Simulation summary

- Sc$_{4}$Se$_{3}$S$_{2}$ (#12): r2SCAN meta-GGA product of resistivity and electron mean free path along the least favourable axis 26.6 ×10⁻¹⁶ Ω m²